DFT results

* a-Al₂O₃ with OH coverage of 7.2 nm⁻², surface O atom (bonded to 3 Al; accepting an H bond from O; 2.9 Å below the adsorbate-free surface's top heavy atom) beside intact adsorbed SiCl4, coverage 0.90 per nm²: PBEsol ΔSCF on r²SCAN+rVV10 geometries (remark: its lab check passed, but had no case like this; one small patch, and a learned potential made the glass; the surface is metastable, as it has a lower form; a bond of the surface opens) O 1s BE (vs. E_vac of the adsorbate-free surface, one-point calibration to experiment) 535.98 eV, oxygen 1s core-electron binding energy shift (ΔCEBE) from the same level in the substrate -0.06 eV
* α-cristobalite SiO₂ (101) with silanol number αOH = 4.9 nm⁻² (single silanols), O atom (in C8H21HfN2O2; bonded to H and C; accepting 2 H bonds from O, donating an H bond to O) of the adsorbed product of the step O-Hf(NEtMe)3* + glycol → O-Hf(NEtMe)2(OCH2CH2OH)* + HNEtMe (earlier: Hf(NEtMe)4 binds at O-H and loses NEtMe as HNEtMe), coverage 0.61 per nm²: PBEsol ΔSCF on r²SCAN+rVV10 geometries (remark: its lab check passed, but had no case like this; the product may have lower forms) O 1s BE (vs. E_vac of the adsorbate-free surface, one-point calibration to experiment) 539.14 eV, oxygen 1s core-electron binding energy shift (ΔCEBE) from the same level in the substrate 1.20 eV
* O-terminated TiN(111) (1 ML of O on the sites of the next N layer, with H on one third of the O atoms), O atom (in C5H14AlO; bonded to H, C and Al; donating an H bond to O) of reacted AlMe2(OiPr) (turned into C5H14AlO (with H from the slab, on O)), coverage 1.08 per nm²: RPBE ΔSCF on r²SCAN+rVV10 geometries (remark: its lab check passed, but had no case like this; an idealized termination; other products may be lower; the hole is probably overscreened in this small cell) binding energy Eb of the oxygen 1s level with respect to the Fermi energy after calibration to one experimental line 533.66 eV
* stack of HfO₂ (monoclinic, (010) orientation) between TiN(001) electrodes with its oxygen content raised by 3.7 atoms/nm², O atom (bonded to 4 Hf at 2.05 to 2.22 Å; 2.6 Å from the defect's centre; 4.5 Å into the monoclinic HfO2(010) from the electrode's outer plane) at interstitial O (2.0 Å into the monoclinic HfO2(010) from the electrode's outer plane) in a stack: r²SCAN ΔSCF (remark: atoms' shifts narrowly missed their lab check; one small model of the interface; includes a wider rearrangement of the stack; the oxide's binding energies are probably too high) binding energy of the oxygen 1s core level from the Fermi energy, calibrated using one experimental line 531.33 eV